Relaxed structures from a DFT study of Ag on Al's site in InAl7N8 (Cm)

They can include metastable forms and reference structures, such as a clean host or a free molecule. Learned potentials proposed many of the starting structures, and made any amorphous part.

A periodic cell (AgAl55In8N64, charge -1, atomic moments summing to 0.8 μB), relaxed in r2SCAN:
128
Lattice="-10.1702 -6.3149 -0.003 10.1702 -6.3149 0.003 0.0301 -6.3149 10.9582" pbc="T T T"
In -5.058 -9.482 0.001
Al -0.028 -9.48 0.044
N 1.922 -9.48 0.024
In -10.161 -6.316 0.006
N -8.041 -6.315 0.005
Al -5.091 -6.315 0.037
N -3.145 -6.315 0.025
In -0.014 -6.316 0.004
N 2.091 -6.316 0.003
Al 5.054 -6.315 0.039
N 7.007 -6.315 0.016
Al -0.026 -3.151 0.043
N 1.923 -3.151 0.024
In -5.058 -3.148 0.001
Al -2.547 -11.031 0.947
Al 2.523 -7.893 0.948
Al 7.624 -7.914 0.948
Al 2.523 -4.737 0.948
Al 2.564 -11.049 0.955
N -0.657 -10.943 1.025
N -0.662 -8.011 1.021
Al -7.606 -7.896 0.952
Al -2.544 -7.898 0.965
N -5.729 -7.784 1.009
N 4.383 -7.78 0.987
N -5.729 -4.845 1.009
N 4.382 -4.849 0.987
Al -2.543 -4.732 0.964
N -0.661 -4.619 1.021
N -0.657 -1.688 1.025
N -3.298 -10.816 2.607
N 6.874 -8.129 2.608
Al 5.056 -7.906 2.725
Al 5.054 -4.723 2.725
Al 0.013 -11.021 2.764
N 1.931 -11.019 2.756
N -8.239 -7.926 2.752
Al -5.09 -7.873 2.761
Al -0.01 -7.91 2.762
N 1.903 -7.91 2.766
N -3.176 -7.841 2.773
Al -5.09 -4.757 2.761
N -3.176 -4.789 2.772
Al -0.01 -4.72 2.762
N 1.903 -4.72 2.766
Al 0.014 -1.61 2.763
N -0.706 -9.469 3.525
N -5.808 -6.315 3.521
N 4.379 -6.315 3.499
N -0.705 -3.162 3.525
Ag -2.461 -12.63 3.637
Al -2.607 -9.457 3.633
Al 7.564 -9.488 3.635
Al 2.492 -6.315 3.65
N -0.278 -12.631 3.722
Al 2.465 -12.63 3.662
Al -7.577 -9.473 3.658
N -5.679 -9.457 3.677
Al 2.593 -9.471 3.661
N 4.492 -9.487 3.679
Al -2.49 -6.315 3.66
N -0.566 -6.315 3.672
In 5.139 -6.314 5.44
N 1.993 -12.629 5.545
In -10.144 -9.476 5.473
N -8.035 -9.473 5.491
Al -5.086 -9.479 5.512
N -3.132 -9.464 5.51
In 0.026 -9.469 5.475
N 2.136 -9.471 5.494
Al 5.085 -9.465 5.514
N 7.038 -9.481 5.512
In -5.071 -6.315 5.471
N -2.955 -6.315 5.491
Al -0.002 -6.314 5.519
N 1.949 -6.315 5.505
Al 0.044 -12.63 5.571
N -2.974 -12.628 5.755
Al 2.584 -14.218 6.449
Al -7.594 -11.052 6.43
Al 7.652 -11.058 6.438
Al 2.584 -11.041 6.449
Al -2.518 -7.886 6.435
Al 2.576 -7.892 6.433
Al -2.495 -14.241 6.473
N -0.615 -14.109 6.514
N -0.615 -11.15 6.514
Al -2.495 -11.018 6.475
N -5.719 -10.948 6.487
N 4.46 -10.93 6.5
N -5.711 -8.013 6.498
N 4.451 -7.996 6.49
N -0.637 -7.778 6.499
N -0.637 -4.851 6.499
N -8.237 -11.071 8.24
Al -5.066 -11.035 8.231
Al 5.1 -11.03 8.242
N 7.015 -11.035 8.245
Al -5.071 -7.914 8.239
N -3.156 -7.909 8.242
Al 0.018 -7.872 8.239
N 1.934 -7.873 8.243
Al 5.105 -7.91 8.234
Al 0.018 -4.758 8.239
N -3.154 -14.244 8.266
Al 0.025 -14.196 8.252
N 1.937 -14.193 8.254
Al 0.025 -11.064 8.251
N 1.937 -11.066 8.253
N -3.154 -11.015 8.267
N -0.688 -12.63 9
N -5.773 -9.478 9.003
N 4.398 -9.466 9.005
N -0.684 -6.315 9.009
Al -2.465 -15.791 9.13
N -0.543 -15.794 9.146
Al 2.512 -15.79 9.138
Al -7.55 -12.63 9.131
N -5.63 -12.63 9.144
Al -2.58 -12.63 9.129
Al 2.612 -12.63 9.141
N 4.531 -12.629 9.141
Al 7.593 -12.63 9.135
Al -2.464 -9.468 9.13
N -0.542 -9.466 9.146
Al 2.512 -9.469 9.137
N -2.921 -15.77 10.933
N -2.921 -9.49 10.932

A periodic cell (AgAl55In8N64, charge +1, atomic moments summing to 2.2 μB), relaxed in r2SCAN:
128
Lattice="-10.1702 -6.3149 -0.003 10.1702 -6.3149 0.003 0.0301 -6.3149 10.9582" pbc="T T T"
Al -0.018 -9.473 0.034
N 1.927 -9.478 0.025
N -8.036 -6.315 0.003
Al -5.097 -6.315 0.031
N -3.148 -6.315 0.023
N 2.104 -6.315 0.004
Al 5.05 -6.315 0.03
N 7.011 -6.315 0.025
Al -0.018 -3.156 0.034
N 1.927 -3.152 0.025
Al 2.565 -11.052 0.948
Al -2.52 -11.04 0.897
Al -7.605 -7.893 0.945
Al 2.529 -7.895 0.945
Al 7.649 -7.906 0.901
Al 2.528 -4.735 0.945
N -0.653 -10.945 1.018
N -0.656 -8.012 1.017
Al -2.535 -7.89 0.953
N -5.73 -7.782 1.009
N 4.403 -7.78 0.997
N -5.731 -4.848 1.009
N 4.403 -4.849 0.998
Al -2.535 -4.739 0.953
N -0.655 -4.618 1.017
N -0.654 -1.685 1.019
N -3.271 -10.874 2.642
N 6.898 -8.071 2.647
Al 0.034 -10.997 2.74
Al 5.003 -7.9 2.741
Al 5.004 -4.728 2.741
Al 0.034 -1.632 2.741
N 1.932 -11.026 2.759
N -8.238 -7.919 2.755
Al -5.091 -7.869 2.753
N -3.174 -7.855 2.763
Al -0.003 -7.907 2.756
N 1.913 -7.912 2.765
Al -5.092 -4.761 2.753
N -3.174 -4.774 2.762
Al -0.002 -4.722 2.756
N 1.914 -4.717 2.765
N -0.703 -9.473 3.527
N -5.792 -6.315 3.522
N 4.385 -6.314 3.517
N -0.703 -3.156 3.527
Ag -2.485 -12.63 3.632
N -0.33 -12.629 3.691
Al 2.492 -12.63 3.657
Al -7.579 -9.47 3.659
N -5.667 -9.461 3.669
Al 2.59 -9.473 3.662
N 4.503 -9.483 3.671
Al 7.587 -9.531 3.667
Al -2.583 -9.414 3.664
Al -2.483 -6.315 3.658
N -0.561 -6.314 3.665
Al 2.478 -6.314 3.653
N 1.98 -12.63 5.525
In -10.137 -9.476 5.479
N -8.033 -9.47 5.487
Al -5.09 -9.467 5.515
N -3.132 -9.468 5.504
In 0.032 -9.469 5.482
N 2.137 -9.474 5.49
Al 5.08 -9.477 5.518
N 7.038 -9.477 5.507
In -5.06 -6.315 5.474
N -2.946 -6.315 5.485
Al -0.002 -6.314 5.519
N 1.953 -6.314 5.505
In 5.062 -6.315 5.482
Al 0.05 -12.63 5.578
N -3.018 -12.631 5.707
Al 2.583 -14.217 6.448
Al 7.657 -11.062 6.441
Al -7.607 -11.046 6.438
Al 2.583 -11.042 6.447
Al -2.514 -7.883 6.438
Al 2.562 -7.897 6.441
Al -2.501 -14.26 6.48
N -0.632 -14.101 6.5
N -0.633 -11.159 6.5
Al -2.502 -11.001 6.48
N -5.728 -10.929 6.493
N 4.455 -10.938 6.497
N -5.715 -8.006 6.494
N 4.442 -8.016 6.496
N -0.636 -7.78 6.496
N -0.637 -4.85 6.497
Al 0.019 -14.194 8.246
N 1.93 -14.193 8.248
N -8.243 -11.07 8.241
Al 0.018 -11.065 8.246
N 1.929 -11.067 8.247
Al -5.076 -11.031 8.236
Al 5.098 -11.034 8.239
N 7.014 -11.036 8.244
Al -5.073 -7.91 8.236
N -3.156 -7.909 8.241
Al 0.014 -7.873 8.239
N 1.927 -7.874 8.244
Al 5.093 -7.914 8.24
Al 0.014 -4.756 8.239
N -3.16 -14.238 8.262
N -3.16 -11.022 8.261
N -0.691 -12.63 8.997
N -5.776 -9.471 8.998
N 4.394 -9.474 9.001
N -0.69 -6.315 9.008
Al -2.466 -15.797 9.129
N -0.55 -15.79 9.145
Al 2.507 -15.79 9.133
Al -7.552 -12.63 9.127
N -5.632 -12.629 9.138
Al -2.578 -12.63 9.134
Al 2.61 -12.63 9.134
N 4.531 -12.629 9.142
Al 7.593 -12.63 9.127
Al -2.467 -9.463 9.129
N -0.55 -9.469 9.145
Al 2.507 -9.47 9.133
N -2.934 -15.776 10.949
In -5.048 -9.471 10.948
N -2.934 -9.484 10.948
In -10.11 -12.631 10.95
In 0.023 -12.63 10.954
In 5.122 -9.474 10.95

A periodic cell (AgAl27In4N32, charge +1, net moment 3 μB), relaxed in HSE06:
64
Lattice="-5.0701 6.3149 5.4776 5.0701 6.3149 -5.4776 -5.1002 6.3149 -5.4806" pbc="T T T"
Al -0.001 10.993 -8.223
N -0.734 9.473 -7.433
Al -2.611 9.416 -7.286
Ag -2.522 12.63 -7.333
N -0.365 12.63 -7.273
Al -2.611 15.845 -7.286
N -2.992 6.316 -5.479
N 1.916 6.315 -5.452
N -3.172 9.471 -5.453
In 0.002 9.474 -5.486
N 2.102 9.492 -5.485
N -3.172 15.79 -5.453
Al -0.041 6.315 -5.447
Al -5.126 9.475 -5.445
Al -5.126 15.786 -5.445
N -3.057 12.63 -5.246
Al 2.55 7.91 -4.585
N -0.686 7.789 -4.491
Al -2.556 7.886 -4.541
N -5.751 7.998 -4.47
N -5.754 10.936 -4.465
Al -2.535 10.998 -4.477
N -0.664 11.151 -4.462
N -5.754 14.325 -4.465
Al -2.535 14.263 -4.477
N -5.751 17.263 -4.47
N 1.8 4.552 -2.835
N 1.8 8.08 -2.835
N -3.167 4.712 -2.727
Al -0.1 4.731 -2.74
N -3.167 7.919 -2.727
Al -0.1 7.9 -2.74
Al -5.071 7.953 -2.745
Al -5.107 11.039 -2.723
N -3.195 11.025 -2.693
Al -0.024 11.071 -2.713
Al -5.107 14.222 -2.723
N -3.195 14.236 -2.693
N -0.716 6.316 -1.966
N -5.805 9.473 -1.955
N -0.726 12.63 -1.955
N -0.599 3.149 -1.809
Al -2.507 3.159 -1.822
Al -2.625 6.315 -1.826
Al -2.507 9.472 -1.822
N -0.599 9.482 -1.809
Al -7.584 12.63 -1.824
N -5.667 12.63 -1.82
Al -2.612 12.63 -1.832
N -3.125 6.316 0.044
In -0.045 6.316 -0.005
In -5.068 9.472 -0.009
N -2.968 9.454 -0.007
Al -5.058 6.315 0.101
Al -2.52 11.036 0.893
Al -7.626 11.06 0.937
Al -2.529 4.731 0.965
N -5.734 7.795 1.016
Al -2.529 7.9 0.965
N -5.756 11.157 0.987
N -3.178 4.773 2.766
Al -5.094 7.875 2.765
N -3.178 7.858 2.766
In -5.06 6.315 5.466

A periodic cell (AgAl27In4N32, net moment 2 μB), relaxed in HSE06 with forces of up to 0.12 eV/Å left:
64
Lattice="-5.0701 6.3149 5.4776 5.0701 6.3149 -5.4776 -5.1002 6.3149 -5.4806" pbc="T T T"
Al -0.015 11.013 -8.212
N -0.738 9.477 -7.435
Al -2.624 9.46 -7.305
Ag -2.527 12.634 -7.303
Al -2.625 15.8 -7.306
N -0.358 12.63 -7.244
Al -0.042 6.316 -5.452
N 1.911 6.316 -5.471
N -3.171 9.478 -5.455
In 0.008 9.47 -5.486
N 2.109 9.497 -5.492
In -5.076 12.631 -5.499
N -3.172 15.784 -5.456
Al -5.122 9.479 -5.442
Al -5.123 15.779 -5.443
N -3.003 12.629 -5.215
Al 2.534 7.909 -4.571
N -0.705 7.784 -4.502
Al -2.569 7.888 -4.546
N -5.757 8.002 -4.469
N -5.748 10.946 -4.47
Al -2.534 11.019 -4.469
N -0.653 11.143 -4.452
Al -2.535 14.24 -4.471
N -5.75 14.314 -4.47
N -5.756 17.258 -4.47
N 1.784 4.574 -2.863
N 1.785 8.058 -2.865
Al -0.085 4.741 -2.755
Al -0.082 7.891 -2.756
N -3.175 4.715 -2.73
Al -5.084 7.933 -2.734
N -3.173 7.919 -2.731
Al -5.105 11.033 -2.726
N -3.194 11.007 -2.679
Al -0.015 11.063 -2.71
Al -5.104 14.226 -2.726
N -3.193 14.251 -2.68
N -0.731 6.316 -1.965
N -5.809 9.468 -1.957
N -0.725 12.63 -1.963
Al -2.504 3.169 -1.825
N -0.596 3.155 -1.807
Al -2.636 6.318 -1.817
Al -2.505 9.462 -1.819
N -0.596 9.476 -1.808
Al -7.584 12.631 -1.826
N -5.667 12.63 -1.823
Al -2.617 12.629 -1.841
In -5.064 9.475 -0.009
N -2.963 9.451 -0.009
N -8.076 12.629 -0.008
In -0.007 12.63 -0.009
Al -5.064 6.316 0.1
N -3.12 6.313 0.058
Al -2.536 11.04 0.908
Al -7.639 11.057 0.933
Al -2.525 4.732 0.968
N -5.724 7.803 1.028
Al -2.526 7.897 0.966
N -5.775 11.163 0.975
N -3.171 4.767 2.776
Al -5.085 7.882 2.769
N -3.17 7.865 2.774

A periodic cell (AgAl27In4N32, charge -2), relaxed in HSE06:
64
Lattice="-5.0701 6.3149 5.4776 5.0701 6.3149 -5.4776 -5.1002 6.3149 -5.4806" pbc="T T T"
Al -0.009 11.033 -8.193
N -0.733 9.471 -7.433
Ag -2.448 12.629 -7.387
Al -2.639 9.479 -7.327
N -0.18 12.63 -7.261
Al -2.639 15.781 -7.326
N -3.014 6.316 -5.475
N 1.916 6.315 -5.462
In 5.049 6.316 -5.474
N -3.177 9.476 -5.46
In 0.009 9.474 -5.481
N 2.109 9.507 -5.495
N -3.177 15.786 -5.458
Al -0.032 6.316 -5.446
Al -5.126 9.48 -5.441
Al -5.126 15.78 -5.441
N -3.054 12.63 -5.192
N -0.705 7.782 -4.511
Al -2.563 7.9 -4.548
Al 2.519 7.92 -4.52
N -5.756 8.009 -4.462
N -5.753 10.943 -4.467
Al -2.554 11.052 -4.492
Al -2.555 14.208 -4.492
N -5.754 14.317 -4.467
N -5.756 17.251 -4.463
N -0.657 11.149 -4.449
N 1.746 4.492 -2.879
N 1.748 8.138 -2.879
N -3.155 4.676 -2.753
Al -0.062 7.893 -2.75
N -3.154 7.955 -2.754
Al -0.063 4.74 -2.75
Al -5.079 7.913 -2.714
Al -5.099 11.033 -2.729
N -3.191 11.01 -2.672
Al -0.007 11.062 -2.71
Al -5.099 14.228 -2.73
N -3.191 14.252 -2.672
N -0.782 6.317 -1.979
N -5.804 9.475 -1.956
N -0.725 12.629 -1.958
N -0.605 3.14 -1.798
Al -2.499 3.163 -1.822
Al -2.73 6.316 -1.824
Al -2.501 9.468 -1.823
N -0.607 9.492 -1.797
Al -7.587 12.63 -1.817
N -5.665 12.631 -1.818
Al -2.62 12.631 -1.836
In 0.024 6.316 -0.05
N -2.962 9.439 -0.018
In -5.061 9.472 -0.006
Al -5.069 6.317 0.066
N -3.107 6.315 0.09
Al -7.634 11.047 0.931
Al -2.523 4.736 0.98
N -5.728 7.798 1.03
Al -2.524 7.895 0.98
Al -2.551 11.025 0.958
N -5.775 11.164 0.967
N -3.165 4.787 2.792
N -3.165 7.843 2.792
Al -5.077 7.882 2.769

A periodic cell (AgAl27In4N32, charge -1, net moment 1 μB), relaxed in HSE06 with forces of up to 0.11 eV/Å left:
64
Lattice="-5.0701 6.3149 5.4776 5.0701 6.3149 -5.4776 -5.1002 6.3149 -5.4806" pbc="T T T"
Al -0.021 11.02 -8.198
N -0.738 9.472 -7.431
Al -2.639 9.461 -7.328
Ag -2.499 12.631 -7.293
Al -2.639 15.8 -7.328
N -0.335 12.631 -7.246
N -3.017 6.315 -5.48
N 1.912 6.316 -5.459
N -3.176 9.475 -5.457
In 0.006 9.468 -5.486
N 2.105 9.508 -5.501
N -3.177 15.785 -5.457
Al -0.04 6.315 -5.447
Al -5.128 9.477 -5.444
Al -5.129 15.784 -5.444
N -3.018 12.63 -5.197
N -0.707 7.785 -4.505
Al -2.569 7.891 -4.549
Al 2.52 7.926 -4.541
N -5.758 8.004 -4.464
N -5.746 10.952 -4.473
Al -2.534 11.02 -4.479
N -0.65 11.144 -4.453
Al -2.534 14.241 -4.479
N -5.746 14.309 -4.472
N -5.759 17.257 -4.463
N 1.777 4.512 -2.873
N 1.777 8.119 -2.873
Al -0.047 4.726 -2.761
Al -0.047 7.905 -2.761
N -3.173 4.711 -2.738
Al -5.091 7.926 -2.721
N -3.173 7.92 -2.738
Al -5.105 11.032 -2.726
N -3.194 11.012 -2.683
Al -0.009 11.065 -2.709
Al -5.105 14.229 -2.726
N -3.194 14.248 -2.682
N -0.72 6.316 -1.98
N -5.808 9.474 -1.954
N -0.727 12.631 -1.957
N -0.605 3.146 -1.806
Al -2.505 3.17 -1.827
Al -2.63 6.316 -1.829
Al -2.505 9.462 -1.827
N -0.605 9.485 -1.806
Al -7.588 12.63 -1.822
N -5.665 12.63 -1.822
Al -2.619 12.63 -1.831
In 0.025 6.316 -0.037
N -2.965 9.438 -0.023
In -5.064 9.478 -0.008
In -0.019 12.63 -0.002
Al -5.063 6.315 0.084
N -3.115 6.315 0.051
Al -2.55 11.02 0.937
Al -7.639 11.054 0.929
Al -2.523 4.738 0.966
N -5.72 7.802 1.024
Al -2.523 7.893 0.966
N -5.777 11.16 0.973
N -3.167 4.789 2.774
N -3.167 7.842 2.774
Al -5.079 7.881 2.768

A periodic cell (AgAl27In4N32, charge +2, net moment 2 μB), relaxed in HSE06 with forces of up to 0.17 eV/Å left:
64
Lattice="-5.0701 6.3149 5.4776 5.0701 6.3149 -5.4776 -5.1002 6.3149 -5.4806" pbc="T T T"
Al -0.001 11.058 -8.15
N -3.114 10.971 -7.547
N -0.653 9.464 -7.374
Al -2.63 15.847 -7.315
N -0.336 12.639 -7.216
Al -2.443 9.217 -7.054
Ag -2.457 12.968 -6.677
In -5.097 6.365 -5.453
N -3.008 6.358 -5.472
N 1.919 6.374 -5.482
In -4.957 12.675 -5.51
Al -0.044 6.351 -5.442
Al -5.129 9.488 -5.411
In 0.065 9.5 -5.401
N 2.145 9.519 -5.417
Al -5.128 15.818 -5.43
N -3.196 15.852 -5.449
N -3.161 9.412 -5.341
N -0.672 7.807 -4.453
Al 2.544 7.921 -4.461
N -5.666 11.011 -4.475
N -5.694 14.325 -4.461
Al -2.54 7.842 -4.433
N -5.757 8.029 -4.429
Al -2.503 10.848 -4.359
N -0.703 11.2 -4.438
Al -2.511 14.467 -4.404
N -5.758 17.287 -4.422
N 1.551 4.855 -3.142
N -3.109 4.725 -2.702
Al -0.478 4.81 -2.747
Al -5.099 7.929 -2.688
N -3.183 7.945 -2.675
Al -0.048 7.927 -2.693
N 1.802 8.052 -2.741
Al -5.102 11.063 -2.699
N -3.185 11.056 -2.658
Al -0.006 11.11 -2.679
Al -5.076 14.225 -2.711
N -3.176 14.259 -2.691
N -0.784 6.388 -1.897
N -5.806 9.505 -1.948
N -0.703 12.673 -1.932
Al -2.516 3.169 -1.754
N -0.598 3.188 -1.795
Al -2.499 9.462 -1.794
N -0.606 9.533 -1.781
Al -7.58 12.629 -1.811
N -5.662 12.659 -1.808
Al -2.582 12.676 -1.835
Al -2.697 6.366 -1.743
In -5.068 9.496 -0.011
N -2.964 9.463 0.02
Al -5.026 6.336 0.096
N -3.112 6.349 0.129
Al -2.462 11.099 0.694
Al -7.677 11.108 0.919
N -5.823 11.182 0.935
Al -2.471 4.784 0.993
N -5.761 7.813 1.032
Al -2.479 7.915 1
N -3.164 4.809 2.774
Al -5.074 7.915 2.792
N -3.147 7.912 2.808

A periodic cell (AgAl27In4N32, charge +2), relaxed in HSE06 with forces of up to 0.35 eV/Å left:
64
Lattice="-5.0701 6.3149 5.4776 5.0701 6.3149 -5.4776 -5.1002 6.3149 -5.4806" pbc="T T T"
Al 0.026 11.065 -8.153
N -3.045 10.961 -7.64
N -0.672 9.485 -7.378
Al -2.628 15.817 -7.332
Al 2.53 9.419 -7.202
N -0.333 12.628 -7.213
Al -2.449 9.145 -7.023
Ag -2.49 12.916 -6.577
In -5.076 6.388 -5.461
N -2.991 6.364 -5.476
N 1.929 6.382 -5.516
In -4.9 12.649 -5.477
N -3.183 15.841 -5.455
Al -0.035 6.354 -5.434
Al -5.139 9.493 -5.389
In 0.044 9.507 -5.381
N 2.122 9.517 -5.415
Al -5.115 15.798 -5.439
N -3.166 9.421 -5.347
Al 2.539 7.925 -4.456
N -5.699 11.003 -4.459
N -5.695 14.319 -4.461
N -0.673 7.801 -4.445
Al -2.537 7.857 -4.422
N -5.759 8.026 -4.423
Al -2.53 10.961 -4.441
N -0.694 11.195 -4.424
Al -2.528 14.414 -4.427
N -5.727 17.294 -4.433
N 1.697 5 -3.155
N 1.823 8.023 -2.755
N -3.011 4.724 -2.697
Al -0.81 4.801 -2.674
Al -5.117 7.927 -2.677
N -3.199 7.949 -2.675
Al -0.023 7.909 -2.686
Al -5.105 11.057 -2.699
N -3.184 11.066 -2.687
Al -0.008 11.101 -2.68
Al -5.091 14.223 -2.714
N -3.194 14.257 -2.701
N -5.802 9.504 -1.927
Al -2.586 12.677 -1.867
N -0.703 12.672 -1.93
N -0.614 3.177 -1.77
N -0.795 6.408 -1.849
Al -2.497 9.475 -1.837
N -0.601 9.526 -1.781
Al -7.58 12.606 -1.823
N -5.667 12.658 -1.799
Al -2.712 6.417 -1.701
In -5.062 9.498 0.01
N -2.954 9.472 0.005
Al -5.042 6.335 0.113
N -3.132 6.362 0.144
Al -2.396 11.114 0.558
Al -7.658 11.099 0.871
Al -2.483 4.784 0.992
N -5.76 7.824 1.043
Al -2.47 7.919 0.995
N -5.776 11.19 0.987
N -3.167 4.793 2.776
Al -5.08 7.919 2.791
N -3.152 7.9 2.802

A periodic cell (AgAl27In4N32, charge +1, net moment 3 μB), relaxed in DD-RSH-CAM:
64
Lattice="-5.0701 6.3149 5.4776 5.0701 6.3149 -5.4776 -5.1002 6.3149 -5.4806" pbc="T T T"
Al 0.003 10.989 -8.225
N -0.734 9.474 -7.434
Al -2.608 9.406 -7.286
Ag -2.529 12.631 -7.327
N -0.34 12.63 -7.271
N -2.994 6.316 -5.479
N 1.918 6.315 -5.451
N -3.17 9.473 -5.453
In 0 9.474 -5.485
N 2.101 9.495 -5.487
N -3.17 15.787 -5.452
Al -0.044 6.315 -5.448
Al -5.127 9.475 -5.444
Al -5.127 15.786 -5.444
N -3.074 12.63 -5.197
Al 2.554 7.916 -4.594
N -0.689 7.787 -4.493
Al -2.555 7.884 -4.545
N -5.751 7.999 -4.469
N -5.754 10.932 -4.462
Al -2.53 10.995 -4.467
N -0.661 11.153 -4.459
N -5.754 14.328 -4.463
Al -2.529 14.266 -4.467
N -5.751 17.262 -4.469
N 1.788 4.516 -2.856
N 1.788 8.115 -2.856
N -3.164 4.711 -2.731
Al -0.108 4.728 -2.746
N -3.165 7.919 -2.73
Al -0.108 7.903 -2.746
Al -5.067 7.957 -2.747
Al -5.106 11.037 -2.723
N -3.195 11.023 -2.689
Al -0.023 11.073 -2.711
Al -5.106 14.224 -2.723
N -3.195 14.238 -2.689
N -0.712 6.316 -1.973
N -5.804 9.472 -1.957
N -0.727 12.63 -1.957
N -0.601 3.149 -1.809
Al -2.507 3.161 -1.82
Al -2.622 6.315 -1.829
Al -7.678 9.54 -1.808
Al -2.507 9.47 -1.82
N -0.601 9.482 -1.809
Al -7.586 12.63 -1.822
N -5.669 12.63 -1.822
Al -2.611 12.631 -1.833
N -3.119 6.316 0.044
In -0.058 6.315 -0.004
In -5.07 9.472 -0.008
N -2.969 9.451 -0.01
Al -5.053 6.315 0.108
Al -2.516 11.03 0.884
Al -7.625 11.062 0.933
Al -2.527 4.728 0.965
N -5.731 7.793 1.019
Al -2.526 7.904 0.965
N -5.759 11.159 0.985
N -3.178 4.775 2.766
Al -5.093 7.873 2.767
N -3.178 7.856 2.766
In -5.061 6.316 5.465

A periodic cell (AgAl27In4N32, net moment 2 μB), relaxed in DD-RSH-CAM with forces of up to 0.15 eV/Å left:
64
Lattice="-5.0701 6.3149 5.4776 5.0701 6.3149 -5.4776 -5.1002 6.3149 -5.4806" pbc="T T T"
Al -0.005 10.994 -8.225
N -0.739 9.48 -7.433
Al -2.619 9.44 -7.295
Ag -2.565 12.647 -7.288
N -0.338 12.631 -7.266
Al -2.625 15.817 -7.308
Al -0.043 6.316 -5.452
N 1.913 6.317 -5.465
N -3.175 9.477 -5.45
In 0.002 9.471 -5.482
N 2.104 9.503 -5.498
In -5.072 12.63 -5.475
N -3.172 15.779 -5.455
Al -5.127 9.485 -5.444
Al -5.125 15.777 -5.443
N -3.01 12.621 -5.183
Al 2.539 7.92 -4.582
N -0.7 7.781 -4.498
Al -2.561 7.887 -4.545
N -5.753 8.005 -4.476
N -5.757 10.941 -4.463
Al -2.54 11.029 -4.458
Al -2.541 14.222 -4.466
N -5.756 14.321 -4.463
N -5.753 17.257 -4.473
N -0.655 11.141 -4.446
N 1.79 4.543 -2.878
N 1.792 8.088 -2.888
Al -0.085 4.742 -2.753
Al -0.073 7.893 -2.756
N -3.17 4.719 -2.735
N -3.172 7.912 -2.729
Al -5.078 7.953 -2.75
Al -5.106 11.031 -2.723
N -3.197 11.003 -2.667
Al -0.017 11.065 -2.708
Al -5.105 14.23 -2.724
N -3.196 14.255 -2.673
N -0.709 6.318 -1.96
N -5.811 9.467 -1.957
N -0.727 12.63 -1.963
Al -2.505 3.168 -1.823
N -0.596 3.157 -1.812
Al -2.61 6.315 -1.823
Al -2.505 9.462 -1.818
N -0.597 9.474 -1.809
Al -7.586 12.631 -1.824
N -5.669 12.631 -1.823
Al -2.618 12.63 -1.838
N -3.133 6.317 0.045
N -2.969 9.446 -0.012
In -5.073 9.473 -0.009
N -8.072 12.631 -0.005
In -0.003 12.631 -0.013
Al -5.079 6.312 0.11
Al -2.528 11.033 0.893
Al -7.631 11.056 0.926
Al -2.527 4.734 0.961
N -5.725 7.801 1.029
Al -2.526 7.898 0.964
N -5.768 11.163 0.98
N -3.174 4.776 2.769
Al -5.089 7.879 2.768
N -3.175 7.862 2.771

A periodic cell (AgAl27In4N32, charge -2), relaxed in DD-RSH-CAM with forces of up to 0.11 eV/Å left:
64
Lattice="-5.0701 6.3149 5.4776 5.0701 6.3149 -5.4776 -5.1002 6.3149 -5.4806" pbc="T T T"
Al -0.003 11.033 -8.194
N -0.734 9.474 -7.436
Ag -2.455 12.629 -7.384
Al -2.641 9.473 -7.332
N -0.17 12.63 -7.262
Al -2.641 15.787 -7.33
N -3.014 6.316 -5.475
N 1.918 6.315 -5.457
In 5.047 6.316 -5.472
N -3.175 9.477 -5.46
In 0.006 9.476 -5.481
N 2.108 9.513 -5.499
N -3.175 15.785 -5.458
Al -0.033 6.316 -5.445
Al -5.128 9.478 -5.438
Al -5.128 15.781 -5.438
N -3.059 12.63 -5.174
N -0.705 7.781 -4.512
Al -2.561 7.899 -4.55
Al 2.517 7.931 -4.524
N -5.758 8.01 -4.458
N -5.755 10.939 -4.464
Al -2.556 11.054 -4.485
Al -2.557 14.206 -4.485
N -5.756 14.321 -4.464
N -5.758 17.25 -4.459
N -0.659 11.153 -4.449
N 1.743 4.477 -2.888
N 1.744 8.153 -2.888
N -3.15 4.677 -2.754
Al -0.062 4.736 -2.754
Al -0.061 7.897 -2.755
N -3.149 7.954 -2.756
Al -5.073 7.913 -2.715
Al -5.1 11.03 -2.728
N -3.193 11.009 -2.666
Al -0.009 11.065 -2.712
Al -5.101 14.23 -2.729
N -3.193 14.253 -2.666
N -0.772 6.317 -1.983
N -5.805 9.472 -1.959
N -0.726 12.629 -1.958
N -0.606 3.138 -1.797
Al -2.498 3.165 -1.822
Al -2.721 6.316 -1.827
Al -2.499 9.466 -1.823
N -0.607 9.494 -1.797
Al -7.587 12.63 -1.817
N -5.666 12.631 -1.818
Al -2.62 12.631 -1.833
In 0.021 6.316 -0.042
N -2.963 9.433 -0.022
In -5.064 9.47 -0.005
Al -5.065 6.317 0.064
N -3.103 6.315 0.087
Al -7.631 11.048 0.929
Al -2.522 4.738 0.979
N -5.73 7.794 1.03
Al -2.523 7.894 0.978
Al -2.553 11.014 0.954
N -5.776 11.165 0.966
N -3.166 4.791 2.79
N -3.167 7.839 2.79
Al -5.079 7.88 2.767
